crystal, symmetry, method, remark, energy relative to the composition-weighted average of W2SiN and W2SiC in their Pmm2 forms [meV/atom]
W6Si3C2N, P2, rev-vdW-DF2, doubtful: it includes the strain energy of another functional's geometry, -10.36